Computed values

With B3LYP-D4/C-PCM with 12 explicit outer waters, we obtain for [Pt(HSO4)(H2O)3]⁺ dissolved in water (square planar, singlet, ligand bound by 1 sulfuryl O, protonated at sulfuryl O; ligand, in any protonation state: sulfate) an average Pt–O bond length to the ligand's sulfuryl O atoms of 2.042 Å, a d_avg(Pt–OH₂) of 2.045 Å, a no. of H-bonds donated to outer H₂O of 6 and a number of H-bonds accepted from outer-shell waters of 3.